Formula	Space group	Case	Theory	Remark	Result
L12 TiAl₃	-	-	LDA	-	DOS within ~0.4 eV of EF 0.546 states/eV per atom
CaAg₂AlS₄	I4̄2m	-	PBEsol	-	DOS within ~0.4 eV of EF 0.248 states/eV per atom
Zr₃Ti₃NiSb₂	P31m	neutral Ni_Sb defect, 27-atom cell	HSEsol	-	DOS within ~0.4 eV of EF 0.689 states/eV per atom
Ca₂N	R3̄m	C_N defect, 1 in 16	HSE12	-	DOS within ~0.4 eV of EF 0.210 states/eV per atom
Mg₂Al₃B₁₀	P6/mmm	-	LDA	-	DOS within ~0.4 eV of EF 0.104 states/eV per atom
LaRh₂P₂	P4/nmm	-	TASK	-	DOS within ~0.4 eV of EF 0.479 states/eV per atom
NbW₃Se₇Te	P3m1	neutral v_Se defect (site 4 of 7), 48-atom cell	rVV10	-	DOS within ~0.4 eV of EF 0.192 states/eV per atom
Ca₂Cu₃AlGe₄	P4̄m2	-	PBEsol	-	DOS within ~0.4 eV of EF 0.266 states/eV per atom
NiAgCu₅	I4mm	-	PBEsol	-	DOS within ~0.4 eV of EF 0.555 states/eV per atom
CaZr₂Pd₉	P4/mmm	Mo_Zr defect, 1 in 4	PBEsol	-	DOS within ~0.4 eV of EF 0.367 states/eV per atom
Mg₃Rh₂PdIn₃	P6̄2m	Cu_Rh defect, 1 in 6	r2SCAN	-	DOS within ~0.4 eV of EF 0.410 states/eV per atom
Au3Zn	P-6m2	Ga substituting for Zn, 1 in 9	PBEsol	doubtful	DOS within ~0.4 eV of EF 0.378 states/eV per atom
Zn₂InMg	P1̄	-	N12	-	DOS within ~0.4 eV of EF 0.331 states/eV per atom
Ca₂MgPt₄Si₃	P4̄m2	Ni_Si defect (4-fold site), 1 in 12	PBEsol	-	DOS within ~0.4 eV of EF 0.530 states/eV per atom
Au12Ag3Ga	P4/mmm	neutral Au vacancy (site 3 of 5), 32-atom cell	r2SCAN	-	DOS within ~0.4 eV of EF 0.304 states/eV per atom
Sc₃Ir₂Sn	P4/mmm	neutral Oᵢ defect, 24-atom cell	HSE06	-	DOS within ~0.4 eV of EF 0.276 states/eV per atom
NbO	Pm-3m	Rh substituting for Nb, 16.7% Rh	r²SCAN-L	-	DOS within ~0.4 eV of EF 0.372 states/eV per atom
Mg₅NiRh₅P	P1	far pair	PBEsol	-	DOS within ~0.4 eV of EF 0.326 states/eV per atom
V₅Ni	Cmmm	-	r2SCAN	-	DOS within ~0.4 eV of EF 1.155 states/eV per atom
Sc₅TiAs₆	C2/m	neutral v_As defect (site 1 of 2), 36-atom cell	r²SCAN+SOC	-	DOS within ~0.4 eV of EF 0.366 states/eV per atom
Ta₂Mo₂S₃Se₅	P3m1	neutral Ta_Mo defect (site 2 of 2), 36-atom cell	TASK	-	DOS within ~0.4 eV of EF 0.423 states/eV per atom
Hf₃RhCu₂Al₃	P31m	-	r²SCAN+SOC	-	DOS within ~0.4 eV of EF 0.574 states/eV per atom
Ca₂Mg₃In₂	P1̄	-	r2SCAN	-	DOS within ~0.4 eV of EF 0.505 states/eV per atom
NbMoO4	I-4m2	neutral O vacancy (next to 1 Mo and 2 Nb), 30-atom cell	r²SCAN+rVV10	-	DOS within ~0.4 eV of EF 0.242 states/eV per atom
ZrPS	C2/m	Br_S defect, 1 in 10	LDA	-	DOS within ~0.4 eV of EF 0.167 states/eV per atom
Sb₅Se₈	F4̄3m	Cl_Se defect (3-fold site), 1 in 32	BEEF-vdW	doubtful: the cells may differ in a second way, such as a distortion that only some of them made, so their differences needn't come from the stated change	DOS within ~0.4 eV of EF 0.325 states/eV per atom
W₁₃Cr₃	Amm2	Ti_W defect (site 2 of 7), 1 in 26	SG4	-	DOS within ~0.4 eV of EF 0.546 states/eV per atom
Ca2RhIn3	R-3m	Ti substituting for Ca, 1 in 8	HSE06	-	DOS within ~0.4 eV of EF 0.407 states/eV per atom; spin polarization P close to the Fermi level 2.09 %; maximum local spin moment 1.756 μB
Ta₆PdPt	Pm3̄	-	WC	doubtful: the average over energy may be far from the value at the Fermi level itself, and can even change the other way	DOS within ~0.4 eV of EF 0.985 states/eV per atom
antiperovskite Co₃SnC	Pm3̄m	Sb_Sn defect, 1 in 7	PBEsol	doubtful: the average over energy may be far from the value at the Fermi level itself, and can even change the other way	DOS within ~0.4 eV of EF 0.850 states/eV per atom
YCu2Sb2S2O4	I4/mmm	neutral Cu vacancy, 44-atom cell	r²SCAN+D3(BJ)-ATM+SOC	-	DOS within ~0.4 eV of EF 0.323 states/eV per atom
Mg₈Ag₈Zn₁₅Ga	I4̄m2	-	mBEEF	-	DOS within ~0.4 eV of EF 0.264 states/eV per atom